{"formula": "α-quartz GeO2", "sg": "P3121, No. 152", "case": "N-on-O substitution (N_O), charge 0, spin 1/2, about C1 symmetry, nucleus: O with 2 Ge at 1.74 Å, 2.85 Å from the atom with the most spin", "xc": "HSE", "principal ¹⁷O hyperfine value (smallest in size) [MHz]": -1.96, "principal ¹⁷O hyperfine value (middle in size) [MHz]": -2.27, "principal ¹⁷O hyperfine value (largest in size) [MHz]": -5.09, "core-polarization part of the isotropic ¹⁷O hyperfine coupling [MHz]": 0.27}
{"formula": "monoclinic O2Zr", "case": "Cu-on-Zr substitution (Cu_Zr), charge 0, spin 1/2, about C1 symmetry, nucleus: O with 2 Zr at 2.08 to 2.11 Å and 1 O at 2.38 Å, with the most spin", "xc": "HSE", "principal ¹⁷O hyperfine value (smallest in size) [MHz]": 75.0, "principal ¹⁷O hyperfine value (middle in size) [MHz]": 77.3, "principal ¹⁷O hyperfine value (largest in size) [MHz]": -285, "core-polarization part of the isotropic ¹⁷O hyperfine coupling [MHz]": 104}
{"formula": "monoclinic HfO2", "sg": "P21/c", "case": "Cr on Hf's site, charge +1, spin 1/2, about C1 symmetry, nucleus: O with 1 Cr at 2.07 Å and 3 Hf at 2.17 to 2.29 Å, 2.07 Å from the atom with the most spin", "xc": "HSE", "principal ¹⁷O hyperfine value (smallest in size) [MHz]": 0.60, "principal ¹⁷O hyperfine value (middle in size) [MHz]": -6.35, "principal ¹⁷O hyperfine value (largest in size) [MHz]": 8.83, "core-polarization part of the isotropic ¹⁷O hyperfine coupling [MHz]": -1.51}
{"formula": "alpha-quartz O2Si", "case": "defect pair of a Hf-on-Si substitution and a vacant O site (Hf_Si–Va_O), charge +1, spin 1/2, about C1 symmetry, nucleus: O with 2 Si at 1.60 to 1.62 Å, 3.84 Å from the atom with the most spin", "xc": "HSE", "remark": "this charge is never the stable one", "principal ¹⁷O hyperfine value (smallest in size) [MHz]": -2.18, "principal ¹⁷O hyperfine value (middle in size) [MHz]": -2.23, "principal ¹⁷O hyperfine value (largest in size) [MHz]": -4.33, "core-polarization part of the isotropic ¹⁷O hyperfine coupling [MHz]": 0.46}